r2SCAN meta-GGA predicts that monoclinic Ti3Zn2Ga4 in C2/m, no. 12 has an absorptive part of the interband relative permittivity at 0.5 eV of 40, an absorptive part of the interband relative permittivity at 0.75 eV of 33, an absorptive part of the interband relative permittivity at 1 eV of 28, an absorptive part of the interband relative permittivity at 1.25 eV of 25, an absorptive part of the interband relative permittivity at 1.5 eV of 20 and an absorptive part of the interband relative permittivity at 2 eV of 15. r2SCAN meta-GGA predicts that tetragonal Sc5ZrPd4 in P4/mmm, no. 123 has an absorptive part of the interband relative permittivity at 0.5 eV of 61, an absorptive part of the interband relative permittivity at 0.75 eV of 40, an absorptive part of the interband relative permittivity at 1 eV of 36, an absorptive part of the interband relative permittivity at 1.25 eV of 20, an absorptive part of the interband relative permittivity at 1.5 eV of 14 and an absorptive part of the interband relative permittivity at 2 eV of 9.4. r2SCAN meta-GGA gives Hf2FeCo3 in R-3m an absorptive part of the interband relative permittivity at 3 eV of 19 and an absorptive part of the interband relative permittivity at 5 eV of 7.1. r2SCAN meta-GGA predicts that monoclinic Fr2Hg2F7 in C2/m, no. 12 has an absorptive part of the interband relative permittivity at 3 eV of 0.51 and an absorptive part of the interband relative permittivity at 5 eV of 0.65.